| compound | space group | functional | density of states at the Fermi energy [per eV per atom] |
|---|---|---|---|
| Ca1 Ir2 Zr2 | No. 139 | r²SCAN | 0.70 |
| C2 Ge1 Hf3 | No. 194 | r²SCAN | 0.25 |
| ZrRuSn | P-62m | r²SCAN | 0.36 |
| HfCuGeAs | P4/nmm | r²SCAN | 0.13 |
| Ir1 La2 O2 P2 Zr1 | No. 115 | r²SCAN | 0.18 |
| Na4MnPu3Se8 | R-3m | r²SCAN+rVV10 | 0.55 |
| Ag5 Ga2 In2 | No. 12 | r²SCAN | 0.30 |
| Ti5Sn2 | C2/m | r²SCAN | 0.73 |
| Mg4Rh | Pbam | r²SCAN | 0.40 |
| Cu3 S2 Se2 Sn1 | No. 5 | r²SCAN | 0.48 |
| TiV2Au | P42/mmc | r²SCAN | 0.93 |
| La3Y5Se8 | R-3m | r²SCAN+rVV10 | 0.50 |